Q: What does DFT-HSE06 give for HfO$_2$, tetragonal, S.G. P42/nmc, cation sites 3.12% Ca and 3.12% Mo (fully relaxed Hf$_{30}$CaMoO$_{64}$ supercell, one special quasi-random structure) (remark: not checked against measurements; the tetragonal cell is distorted, and is tetragonal only on average)?
A: The one third of the trace of the optical dielectric tensor is 4.44.